Computed values

When a 3C-SiC crystal (F-43m) with 3.0×10²¹ zinc atoms per cubic centimeter incorporated on 6.25% of its carbon sites (periodic array of neutral dopants, at the undoped r2SCAN lattice, no spin-orbit coupling) is calculated with HSE06 on r²SCAN geometries (remark: not checked against measurements; the valence band edge is ill-defined), the theoretical mean energy of the minority-spin Zn p level in the gap (above the valence band edge) is 2.23 eV, the theoretical bottom of the minority-spin Zn p level in the gap (above the valence band edge) is 2.21 eV, the theoretical top of the minority-spin Zn p level in the gap (above the valence band edge) is 2.26 eV, the filling of the minority-spin Zn p level in the gap is 17 % and the share on Zn of the minority-spin Zn p level in the gap is 28 %.